Na3AlCr2O6 [C2/m] by r2SCAN+U => density 4.13 g/cm³, energy above competing phases 12 meV/atom
Cs3AgZn2As3 [P-62m] by r2SCAN+rVV10 => calculated band gap 0.00 eV
MgMnO3 ilmenite by r²SCAN => energy of formation -2.46 eV/atom
MnNb2S4 [Pnnm] by HSE06+D3 => net moment 0.00 μB/atom